| Compound | Space group | Case | Functional | Atomic volume [Å³ per atom] |
|---|---|---|---|---|
| HfTe2 | P-3m1 | - | DFT (LDA) | 27.7 |
| In5GaN6 | P3m1 | biaxially strained by -3% in the (0001) plane | PET-OMat-S (machine-learned potential) | 14.8 |